DFT results

Q: What does rev-vdW-DF2//r2SCAN+rVV10 give for the etch step *Ti + *OH + HF(g) → *Ti-F + H2O(g) (HF turning OH into H2O; once the site has reacted with 1 HF) on clean anatase TiO2(101) (surface area of 1.16 nm² per cell) (remark: not checked against measurements)?
A: The ΔE_ads before reaction (negative if bound) is -0.68 eV, the E_rxn, isolated reactants to isolated products is -0.13 eV and the reaction energy with products still adsorbed, relative to the separated reactants is -0.86 eV.

Task: estimate the HSE06-D3(BJ)//r2SCAN+rVV10 result for the etch step (*Si)3SiH + HCl(g) → (*Si)2SiHCl + *SiH (HCl breaking the Si-Si back bond) on mono-H-terminated Si(111), one H per top-layer Si (surface area of 1.15 nm² per cell) (remark: not checked against measurements).
Answer: ΔE_ads before reaction (negative if bound) -0.17 eV and energy change from the separated reactants to the product 0.00 eV

Task: estimate the HSE06-D3(BJ)//r2SCAN+rVV10 result for the reaction N-Ta(NtBu)(NEt2)2* + NH3 → N-Ta(NtBu)(NH2)(NEt2)* + HNEt2 (co-reactant's ligand exchange; following N-H* + Ta(NtBu)(NEt2)3 → N-Ta(NtBu)(NEt2)2* + HNEt2; the grafted Ta is bonded to one NH of the surface) on β-Si3N4(0001) surface with 6.0 NH2/nm² and 6.0 NH/nm² (A = 1.50 nm² per surface cell) (remark: not checked against measurements).
Answer: adsorption energy of the reactant before it reacts (negative values mean binding) -0.51 eV, energy of reaction between isolated reactants and isolated products 0.18 eV, ΔE_rxn from the separated reactants to the separated products, at the most favourable site found 0.13 eV, energy change from separated reactants to products still adsorbed on the surface 0.19 eV and energy needed to release the adsorbed product into the gas phase -0.01 eV

Task: estimate the rev-vdW-DF2//r2SCAN+rVV10 result for the reaction O-SiMe2(NMe2)* + H → O-SiMe(NMe2)* + CH4 (ligand's removal by a hydrogen atom; following O-H* + SiMe2(NMe2)2 → O-SiMe2(NMe2)* + HNMe2; the grafted Si is bonded to one O of the surface) on α-cristobalite SiO2(101) with 4.9 single silanols per nm² (1.63 nm² cell) (remark: not checked against measurements).
Answer: adsorption energy of the reactant before it reacts (negative values mean binding) -0.05 eV, energy of reaction between isolated reactants and isolated products -0.78 eV, energy change from separated reactants to products still adsorbed on the surface -0.95 eV and energy needed to release the adsorbed product into the gas phase 0.17 eV

Q: What does ωB97M-V//r2SCAN+rVV10 give for the etch step HCl(g) → Cl (on 1 Hf) + H (on 1 O) (HCl splitting its H-Cl bond, starting over Hf and O) on hydroxylated monoclinic HfO2(-111), with 2.3 terminal OH and 2.3 bridging OH per nm² (1.31 nm² cell) (remark: not checked against measurements)?
A: The ΔE_ads before reaction (negative if bound) is -0.59 eV and the energy change from the separated reactants to the product is -1.65 eV.

Task: estimate the RPBE//r2SCAN+rVV10 result for the etch step (*Ge)2(*GeH)GeH + NH3(g) → (*Ge)(*GeH)GeH(NH2) + *GeH (NH3 breaking the Ge-Ge back bond) on Ge(100)-(2×1), with one H on each dimer atom (1.28 nm² cell) (remark: not checked against measurements).
Answer: ΔE_ads prior to reaction (< 0 when bound) 0.13 eV and E_rxn (product minus isolated reactants) 1.36 eV

Task: estimate the ωB97M-V//r2SCAN+rVV10 with a CCSD(T) cluster correction result for the reaction SiCl2(g) + Cl* → SiCl3* (insertion in a surface bond) at a surface Ge atom next to Ge on Cl-covered Si(001)-2×1 (2.36 nm² cell) (remark: not checked against measurements).
Answer: adsorption energy of the reactant before it reacts (negative values mean binding) -0.31 eV and energy change on going from the separated reactants to the product -2.04 eV

Task: estimate the RPBE//r2SCAN+rVV10 result for the reaction CH3(g) + H* → CH4(g) (abstraction by a radical) at a surface Si atom on hydrogen-covered 4H-SiC(11-20) (A = 1.07 nm² per surface cell) (remark: not checked against measurements).
Answer: adsorption energy of the reactant before it reacts (negative values mean binding) 0.05 eV, energy of reaction between isolated reactants and isolated products -0.96 eV, energy change from separated reactants to products still adsorbed on the surface -0.91 eV and energy needed to release the adsorbed product into the gas phase -0.06 eV

Q: What does HSE06-D3(BJ)//r2SCAN+rVV10 give for the reaction Si2H6(g) → Si2H5* + H* (dissociative adsorption; Si2H5 goes to the Sb atom and H to the Si atom) at the two atoms of one dimer (bare Si and bare Sb) on adsorbate-free Si(001)-(2×1) (A = 2.36 nm² per surface cell) (remark: not checked against measurements)?
A: The adsorption energy of the reactant before it reacts (negative values mean binding) is -0.83 eV and the E(product, best site found) − E(separated reactants) is -1.27 eV.

Q: What does RPBE//r2SCAN+rVV10 give for the reaction NH3(g) + CH3* → NH2* + CH4(g) (exchange with a surface group; the molecule's H atom bonds to the surface group's C atom, and the rest of the molecule stays on the surface) at a surface Ga atom on otherwise H-covered GaN(0001), with one Sc atom in the nearest like top site that isn't bonded to the site (H on three top atoms in four, a neighbouring Ga bears H, 1.05 nm² cell) (remark: not checked against measurements; the surface rearranged as it relaxed)?
A: The adsorption energy of the reactant before it reacts (negative values mean binding) is -0.30 eV, the energy of reaction between isolated reactants and isolated products is 0.31 eV and the energy change from separated reactants to products still adsorbed on the surface is 0.98 eV.

Task: estimate the r2SCAN+rVV10 result for the reaction Si2H6(g) → Si2H5* + H* (dissociative adsorption; Si2H5 goes to the Ge atom and H to the Ga atom) at the two atoms of one dimer (bare Ge and bare Ga) on adsorbate-free Ge(001)-(2×1) (A = 2.56 nm² per surface cell) (remark: not checked against measurements).
Answer: adsorption energy of the reactant before it reacts (negative values mean binding) -0.55 eV and energy change on going from the separated reactants to the product -1.19 eV

Q: What does r2SCAN+rVV10 give for the reaction O-Sn(NMe2)3* + H2O → O-Sn(NMe2)2(OH)* + HNMe2 (co-reactant's ligand exchange; following O-H* + Sn(NMe2)4 → O-Sn(NMe2)3* + HNMe2; the grafted Sn is bonded to one O and one OH of the surface) on hydroxylated rutile-SnO2(110) carrying 4.7 terminal OH nm⁻² and 4.7 bridging OH nm⁻² (A = 1.29 nm² per surface cell) (remark: not checked against measurements; sensitive to the slab's thickness)?
A: The adsorption energy of the reactant before it reacts (negative values mean binding) is -0.82 eV, the ΔE_rxn from the separated reactants to the separated products, at the most favourable site found is -0.54 eV and the energy change from separated reactants to products still adsorbed on the surface is -0.44 eV.

Task: estimate the rev-vdW-DF2//r2SCAN+rVV10 result for the reaction H2(g) + C2H5* → H* + C2H6(g) (exchange with a surface group; the molecule's H atom bonds to the surface group's C atom, and the rest of the molecule stays on the surface) at a surface Al atom on AlN(0001) with co-adsorbed H on surrounding sites (three out of four top-layer atoms carry H, as does an Al next to the site, 1.00 nm² simulation cell) (remark: not checked against measurements).
Answer: adsorption energy of the reactant before it reacts (negative values mean binding) -0.31 eV, energy of reaction between isolated reactants and isolated products 0.08 eV, energy change from separated reactants to products still adsorbed on the surface -0.12 eV and energy needed to release the adsorbed product into the gas phase 0.20 eV

Task: estimate the ωB97M-V//r2SCAN+rVV10 result for the ligand transfer F* + SOCl2 → Cl* + SOFCl, which hands Cl to a top In atom (originally bonded to 3 O and 3 F) on fluorinated bixbyite In2O3(111), with 3.4 F per nm² (1.78 nm² cell) (remark: not checked against measurements).
Answer: ΔE_ads before reaction (negative if bound) -0.98 eV, reaction energy with products still adsorbed, relative to the separated reactants 0.15 eV and ΔE_rxn (separated reactants → separated products, lowest-energy surface configuration found) -0.59 eV